Computed values

Crystal	Symmetry	Case	Theory	Remark	Result
amorphous InGaZnO$_4$ capped with amorphous Al$_2$O$_3$	-	Zn atom (bonded to 3 O at 1.91 to 2.11 Å and 1 S at 2.27 Å; bonded to the added S; 1.7 Å into the amorphous InGaZnO4 from the interface) at an O vacancy with added S (charge 0; 2.6 Å into the amorphous InGaZnO4 from the interface) in a stack	HSE06 ΔSCF	atoms' shifts narrowly missed their lab check; one small model of the interface	Zn 2p chemical shift relative to the same atom in the absence of the defect 0.07 eV
amorphous InGaZn$_4$O$_7$ capped with amorphous HfO$_2$	-	Zn atom (bonded to 4 O at 1.88 to 2.02 Å; 5.0 Å from the defect's centre; 6.9 Å into the amorphous InGaZn4O7 from the other interface) at N on O's site with added H (charge +6; 4.0 Å into the amorphous InGaZn4O7 from the interface) in a stack	PBEsol ΔSCF on HSE06 geometries	atoms' shifts narrowly missed their lab check; one small model of the interface; includes a wider rearrangement of the stack; an unsure alignment; atoms move off their sites	Zn 2p chemical shift relative to the same atom in the absence of the defect 0.10 eV; Zn 2p chemical shift due to initial-state effects, relative to the same atom in the defect-free system 0.26 eV; final-state relaxation contribution to the Zn 2p BE shift vs. the same atom with no defect -0.16 eV
amorphous mixed oxide of indium, gallium and zinc in the atomic proportions 1:4:1	-	Zn atom (neighbours O at 1.91, 1.96, 2.02 and 2.08 Å; nearest metal Ga at 2.80 Å), quenched sample no. 7, free of defects	HSE06 ΔSCF on r2SCAN geometries	not checked against measurements; a learned potential made the glass	Zn 2p core-level shift (CLS) from the mean Zn binding energy in the pristine film 0.28 eV
amorphous In-Zn oxide (In:Zn = 5:1)	-	metal atom (of those within 4 Å) whose 1s level changes most at interstitial H (charge +1)	HSE06 ΔSCF on r2SCAN geometries	not checked against measurements; a learned potential made the glass; without the cell's charged background, about 0.2 eV higher per unit of positive charge; some sites include a lasting rearrangement of the glass	mean Zn 2p core-level binding-energy shift over 7 Zn sites (relative to the Zn mean in the defect-free film) 0.19 eV; lowest Zn 2p binding energy shift among 7 Zn sites with respect to the Zn average in the defect-free film -0.38 eV; highest Zn 2p core-level shift among 7 Zn sites, relative to the mean Zn 2p binding energy of the defect-free film 0.59 eV
a-GaZnO (Ga:Zn = 1:5)	-	Zn atom (neighbours O at 1.92, 2.00 and 2.09 Å; H at 1.67 Å; nearest metal Zn at 2.87 Å; 1.67 Å from the defect) at an O vacancy holding two H (charge +2; as one H on metal and a hydroxyl; the missing O was bonded to 4 Zn; nearest metals Zn at 1.9 Å, Zn at 1.9 Å, Zn at 2.3 Å, Zn at 2.9 Å and Zn at 3.1 Å)	LAK ΔSCF on r2SCAN geometries	not checked against measurements; a learned potential made the glass; without the cell's charged background, about 0.2 eV higher per unit of positive charge	Zn 2p core-level shift (CLS) from the mean Zn binding energy in the pristine film 0.98 eV
amorphous In-Zn oxide (In:Zn = 1:5)	-	Zn atom (neighbours O at 1.89, 1.95, 1.96 and 2.06 Å; nearest metal Zn at 2.74 Å), defect-free, quenched sample 3	HSE06 ΔSCF on r2SCAN geometries	not checked against measurements; a learned potential made the glass	Zn 2p core-level shift (CLS) from the mean Zn binding energy in the pristine film -0.14 eV
a-InZnO (In:Zn = 2:1)	-	Zn atom (neighbours O at 1.92, 1.94 and 2.02 Å; H at 1.62 Å; nearest metal Zn at 2.61 Å; 1.62 Å from the defect) at interstitial H (charge -1; as H on metal; nearest metals Zn at 1.6 Å, Zn at 1.7 Å, In at 2.9 Å, In at 3.3 Å and Zn at 3.6 Å)	r2SCAN ΔSCF	not checked against measurements; a learned potential made the glass; usually not the lowest form at this charge; includes a lasting rearrangement of the glass; without the cell's charged background, about 0.2 eV higher per unit of positive charge	Zn 2p core-level shift (CLS) from the mean Zn binding energy in the pristine film 0.34 eV
amorphous In-Zn oxide (In:Zn = 1:3)	-	Zn atom (with a share of the trapped electrons; neighbours O at 1.97, 2.19 and 2.20 Å; nearest metal Zn at 2.45 Å; 2.84 Å from the defect) at interstitial H (charge -1; as a hydroxyl; nearest metals Zn at 2.5 Å, Zn at 2.6 Å, Zn at 2.7 Å, Zn at 2.7 Å and Zn at 2.8 Å)	r2SCAN ΔSCF	not checked against measurements; a learned potential made the glass; it may ionize in a larger cell; metals trap two of the electrons, and in HSE06 such forms are almost never as stable as charge +1; includes a lasting rearrangement of the glass; without the cell's charged background, about 0.2 eV higher per unit of positive charge	Zn 2p core-level shift (CLS) from the mean Zn binding energy in the pristine film 0.44 eV
amorphous SiO$_2$ on an amorphous InGaZnO$_4$ substrate (structural model 2)	-	Zn atom (bonded to 4 O at 1.97 to 2.18 Å; 4.5 Å from the defect's centre; 0.9 Å into the amorphous InGaZnO4 from the interface) at an O vacancy with 2 N in place of 2 O beside it (charge +6; 4.0 Å into the amorphous InGaZnO4 from the interface) in a stack	HSE06 ΔSCF	atoms' shifts narrowly missed their lab check; one small model of the interface; includes a wider rearrangement of the stack; an unsure alignment; atoms move off their sites; the defect has rebonded away from its first site	Zn 2p chemical shift relative to the same atom in the absence of the defect 1.76 eV
a-InZnO (In:Zn = 1:2)	-	Zn atom (neighbours O at 1.88, 1.96 and 2.02 Å; H at 1.68 Å; nearest metal Zn at 2.72 Å; 1.68 Å from the defect) at an O vacancy holding two H (charge +2; as one H on metal and a hydroxyl; the missing O was bonded to 1 In and 3 Zn; nearest metals Zn at 1.7 Å, In at 1.9 Å, Zn at 2.2 Å, Zn at 2.7 Å and In at 3.3 Å)	r2SCAN ΔSCF	not checked against measurements; a learned potential made the glass; without the cell's charged background, about 0.2 eV higher per unit of positive charge	Zn 2p core-level shift (CLS) from the mean Zn binding energy in the pristine film 0.68 eV
amorphous Ga-Zn oxide (Ga:Zn = 2:1)	-	Zn atom (neighbours O at 1.93, 1.96 and 2.00 Å; H at 1.65 Å; nearest metal Ga at 2.81 Å; 1.65 Å from the defect) at interstitial H (charge -1; as H on metal; nearest metals Zn at 1.7 Å, Ga at 1.7 Å, Ga at 2.8 Å, Ga at 3.0 Å and Ga at 3.4 Å)	HSE06 ΔSCF on r2SCAN geometries	not checked against measurements; a learned potential made the glass; usually not the lowest form at this charge; without the cell's charged background, about 0.2 eV higher per unit of positive charge	Zn 2p core-level shift (CLS) from the mean Zn binding energy in the pristine film 0.77 eV
amorphous mixed oxide of indium, gallium and zinc in the atomic proportions 1:2:1	-	metal atom (of those within 4 Å) whose 1s level changes most at interstitial H (charge +1)	r2SCAN ΔSCF	not checked against measurements; a learned potential made the glass; without the cell's charged background, about 0.2 eV higher per unit of positive charge; some sites include a lasting rearrangement of the glass	highest Zn 2p core-level shift among 13 Zn sites, relative to the mean Zn 2p binding energy of the defect-free film 0.94 eV
a-GaZnO (Ga:Zn = 1:2)	-	Zn atom (neighbours O at 1.91, 2.03 and 2.05 Å; H at 1.66 Å; nearest metal Zn at 2.55 Å; 1.66 Å from the defect) at an O vacancy holding two H (charge 0; as two H on metals; the missing O was bonded to 1 Ga and 3 Zn; nearest metals Ga at 1.7 Å, Zn at 2.2 Å, Zn at 2.4 Å, Zn at 2.5 Å and Zn at 3.3 Å)	HSE06 ΔSCF on r2SCAN geometries	not checked against measurements; a learned potential made the glass; includes a lasting rearrangement of the glass	Zn 2p core-level shift (CLS) from the mean Zn binding energy in the pristine film 0.31 eV
amorphous Ga-Zn oxide (Ga:Zn = 5:1)	-	Zn atom (neighbours O at 1.87, 1.98, 2.00 and 2.47 Å; nearest metal Zn at 2.87 Å; 3.32 Å from the defect) at an O vacancy (charge +2; the missing O was bonded to 3 Ga; nearest metals Ga at 2.3 Å, Ga at 2.3 Å, Ga at 2.9 Å, Ga at 3.0 Å and Zn at 3.3 Å)	HSE06 ΔSCF on r2SCAN geometries	not checked against measurements; a learned potential made the glass; includes a lasting rearrangement of the glass; without the cell's charged background, about 0.2 eV higher per unit of positive charge	Zn 2p core-level shift (CLS) from the mean Zn binding energy in the pristine film 0.57 eV
amorphous In-Ga-Zn oxide (In:Ga:Zn = 4:2:3)	-	Zn atom (with a share of the trapped electrons; neighbours O at 1.93, 2.00 and 2.08 Å; nearest metal In at 2.52 Å; 1.8 Å from the defect) at an O vacancy with one H 2.7 Å away (charge -1; as H on metal; the missing O was bonded to 1 In, 1 Ga and 1 Zn; the metals nearest to the vacant site are Zn at 1.8 Å, In at 1.8 Å, In at 2.8 Å, In at 2.9 Å and Ga at 3.1 Å)	HSE06 ΔSCF on r2SCAN geometries	not checked against measurements; a learned potential made the glass; metals trap two of the electrons, and in HSE06 such forms are almost never as stable as charge +1; without the cell's charged background, about 0.2 eV higher per unit of positive charge	Zn 2p core-level shift (CLS) from the mean Zn binding energy in the pristine film -0.18 eV
a-InGaZnO$_4$	-	Zn atom (with a share of the trapped electrons; neighbours O at 1.94, 1.99 and 1.99 Å; nearest metal In at 2.58 Å; 2.2 Å from the defect) at an O vacancy with one H 2.7 Å away (charge -1; as H on metal; the missing O was bonded to 1 In and 3 Zn; the metals nearest to the vacant site are In at 1.4 Å, Zn at 2.2 Å, Zn at 2.4 Å, Zn at 3.0 Å and In at 3.2 Å)	HSE06 ΔSCF on r2SCAN geometries	not checked against measurements; a learned potential made the glass; metals trap two of the electrons, and in HSE06 such forms are almost never as stable as charge +1; includes a lasting rearrangement of the glass; without the cell's charged background, about 0.2 eV higher per unit of positive charge	Zn 2p core-level shift (CLS) from the mean Zn binding energy in the pristine film -0.58 eV
a-GaZnO (Ga:Zn = 1:1)	-	Zn atom (with a share of the trapped electrons; neighbours O at 1.87, 2.13 and 2.18 Å; nearest metal Ga at 2.48 Å; 1.41 Å from the defect) at an O vacancy (charge 0; the missing O was bonded to 1 Ga and 2 Zn; nearest metals Zn at 1.4 Å, Ga at 1.7 Å, Zn at 1.9 Å, Ga at 3.1 Å and Ga at 3.4 Å)	LAK ΔSCF on r2SCAN geometries	not checked against measurements; a learned potential made the glass	Zn 2p core-level shift (CLS) from the mean Zn binding energy in the pristine film 0.27 eV
zinc-blende ZnSe	F-43m	Li on Zn's site, charge -1, atom: Zn with 4 Se at 2.41 to 2.47 Å, 4.0 Å from the defect	r2SCAN ΔSCF	such values missed their lab check, which had only other elements	Zn 2p core-level shift (CLS) referenced to the ideal bulk crystal -0.38 eV; Zn 2p initial-state CLS vs. defect-free bulk -0.39 eV; final-state relaxation contribution to the Zn 2p BE shift from the perfect-lattice value 0.01 eV
amorphous InGa$_3$Zn$_2$O$_8$ capped with amorphous Al$_2$O$_3$	-	Zn atom (bonded to 4 O at 1.89 to 2.02 Å; 2.6 Å from the defect's centre; 5.6 Å into the amorphous InGa3Zn2O8 from the interface) at an O vacancy (charge +2; 6.5 Å into the amorphous InGa3Zn2O8 from the interface) in a stack	HSE06 ΔSCF	atoms' shifts narrowly missed their lab check; one small model of the interface; includes a wider rearrangement of the stack; atoms move off their sites	Zn 2p BE shift (reference: mean peak position inside the amorphous InGa$_3$Zn$_2$O$_8$, defect absent) 1.18 eV
amorphous In-Ga-Zn oxide (In:Ga:Zn = 3:2:1)	-	Zn atom (neighbours O at 1.95, 1.98, 2.16 and 2.28 Å; H at 1.77 Å; nearest metal In at 3.10 Å; 1.77 Å from the defect) at interstitial H (charge -1; as H on metal; nearest metals Zn at 1.8 Å, In at 1.8 Å, In at 2.7 Å, Zn at 3.3 Å and Zn at 3.3 Å)	HSE06 ΔSCF on r2SCAN geometries	not checked against measurements; a learned potential made the glass; usually not the lowest form at this charge; without the cell's charged background, about 0.2 eV higher per unit of positive charge	Zn 2p core-level shift (CLS) from the mean Zn binding energy in the pristine film -0.26 eV